With r2SCAN meta-GGA, we obtain for α-VIr (Cmmm) (+2.4% uniaxial strain along [010]) a lowest optical-branch frequency at the BZ center (negative for an imaginary mode) of 117.0 1/cm. Calculations on Ti₃RuRh₂ (P4/mmm) with DFT (PBEsol) yield a lowest optical-branch frequency at the BZ center (negative for an imaginary mode) of 98.72 1/cm. With DFT (PBEsol), we obtain for AgCu₃Al₄ (Cmmm) a lowest optical-branch frequency at the BZ center (negative for an imaginary mode) of 52.41 1/cm. With r2SCAN meta-GGA, we obtain for Mg2STe (P3m1) (-1% uniaxial strain along [0001]) a lowest optical-branch frequency at the BZ center (negative for an imaginary mode) of 32.36 1/cm. Calculations on PtN₂O₂ (R3̄m) (at a pressure of 3 GPa) with r²SCAN+rVV10 yield a lowest optical-branch frequency at the BZ center (negative for an imaginary mode) of 89.71 1/cm. Calculations on V4ReMo3 (Fmmm) with HISS yield a lowest optical-branch frequency at the BZ center (negative for an imaginary mode) of 165.5 1/cm. With DFT (PBEsol), we obtain for GaAl₂N₃ (P6₃mc) ((0001)-plane biaxial strain: -0.5%) a lowest optical-branch frequency at the BZ center (negative for an imaginary mode) of 86.41 1/cm, a direction-averaged lattice contribution to the thermal conductivity at 300 K of 155.6 W/m·K, a κ_L (⊥ c, 300 K) of 188.0 W/m·K, a κ_L along the c axis at 300 K of 90.75 W/m·K and an average κ_L at 300 K (isotopically pure) of 163.3 W/m·K. With r2SCAN meta-GGA, we obtain for HgAl₂Se₄ (P4̄2m) a lowest optical-branch frequency at the BZ center (negative for an imaginary mode) of 46.65 1/cm. Calculations on SnPAsO₆ (P312) with MACE-MPA-0 (machine-learned potential) yield a lowest optical-branch frequency at the BZ center (negative for an imaginary mode) of 32.10 1/cm. Calculations on GaAl3P3Sb (P3m1) with rev-vdW-DF2 yield a lowest optical-branch frequency at the BZ center (negative for an imaginary mode) of 48.98 1/cm. With r2SCAN meta-GGA, we obtain for Rh₂PdAuNi₄Ge₄ (I4mm) ((001)-plane biaxial strain: -0.8%) a lowest optical-branch frequency at the BZ center (negative for an imaginary mode) of 65.02 1/cm. Calculations on In₂GaBi₃ (I4̄m2) with PET-OMat-S (machine-learned potential) (remark: metallic, and in good metals electrons carry most of the heat; the lattice part leaves out scattering by electrons, so may be too high) yield a lowest optical-branch frequency at the BZ center (negative for an imaginary mode) of 24.89 1/cm, a direction-averaged lattice contribution to the thermal conductivity at 300 K of 4.156 W/m·K, a κ_L (⊥ c, 300 K) of 4.479 W/m·K, a κ_L along the c axis at 300 K of 3.509 W/m·K and an average κ_L at 300 K (isotopically pure) of 4.161 W/m·K. Calculations on CaTl₂SnSe₄ (I4̄2m) with PBE0-1/3 yield a lowest optical-branch frequency at the BZ center (negative for an imaginary mode) of 21.39 1/cm. With r2SCAN meta-GGA, we obtain for CsInBr3 (Imm2) (-4.5% biaxial strain in the (001) plane) a lowest optical-branch frequency at the BZ center (negative for an imaginary mode) of 17.82 1/cm, an average ε_∞ of 2.955 and a polarization-averaged long-wavelength refractive index of 1.719. Calculations on C15b MgCu₄Sn (+2% biaxial strain in (001), no Poisson relaxation) with DFT (PBEsol) yield a lowest optical-branch frequency at the BZ center (negative for an imaginary mode) of 69.70 1/cm. With DFT (PBEsol), we obtain for MgCd2Zn2Se5 (Imm2) a lowest optical-branch frequency at the BZ center (negative for an imaginary mode) of 36.11 1/cm.